Simulation summary

gaseous HfCl3(OEt)⁻, doublet, anion of: trichloro(ethoxo)hafnium
functional: ωB97X-D3(BJ)
Hirshfeld charge on the Hf atom: 0.40 e
least positive Hirshfeld charge on one Cl atom: -0.37 e
most positive Hirshfeld charge on one Cl atom: -0.35 e
Hirshfeld charge on the ethoxo ligand: -0.32 e
Hirshfeld spin population on the Hf atom: 0.85
lowest Hirshfeld spin population on one Cl atom: 0.03

gaseous Hf(EtCp)(NMe2)2⁺, singlet, rearranged, cation of: bis(dimethylamido)(ethylcyclopentadienyl)hafnium
functional: ωB97X-D3(BJ)
Hirshfeld charge on the Hf atom: 0.68 e

gaseous HfCl(NMe2)2⁻, singlet, anion of: chlorobis(dimethylamido)hafnium
functional: ωB97X-D3(BJ)
Hirshfeld charge on the Hf atom: 0.11 e
Hirshfeld charge on the Cl atom: -0.38 e
Hirshfeld charge on each dimethylamido ligand: -0.37 e

gaseous HfI(NMe2)3, name: tris(dimethylamido)iodohafnium
functional: ωB97X-D3(BJ)
Hirshfeld charge on the Hf atom: 0.60 e
Hirshfeld charge on the I atom: -0.25 e
Hirshfeld charge on each dimethylamido ligand: -0.12 e

gaseous HfCl4(OMe2), name: tetrachloro(dimethyl ether)hafnium
functional: ωB97X-D3(BJ)
Hirshfeld charge on the Hf atom: 0.59 e
least positive Hirshfeld charge on one Cl atom: -0.21 e
most positive Hirshfeld charge on one Cl atom: -0.19 e
Hirshfeld charge on the dimethyl ether ligand: 0.21 e

gaseous HfH3Cl, name: chlorotrihydridohafnium
functional: ωB97X-D3(BJ)
Hirshfeld charge on the Hf atom: 0.71 e
Hirshfeld charge on each H atom: -0.18 e
Hirshfeld charge on the Cl atom: -0.17 e

gaseous HfCp2Cl⁻, singlet, anion of: chlorobis(cyclopentadienyl)hafnium
functional: ωB97X-D3(BJ)
Hirshfeld charge on the Hf atom: 0.28 e
Hirshfeld charge on each cyclopentadienyl ligand: -0.46 e
Hirshfeld charge on the Cl atom: -0.36 e

gaseous HfCl2(NMe2), name: dichloro(dimethylamido)hafnium
functional: ωB97X-D3(BJ)
Hirshfeld charge on the Hf atom: 0.56 e
Hirshfeld charge on each Cl atom: -0.23 e
Hirshfeld charge on the dimethylamido ligand: -0.11 e
Hirshfeld spin population on the Hf atom: 0.94
Hirshfeld spin population on each Cl atom: 0.02
Hirshfeld spin population on the dimethylamido ligand: 0.02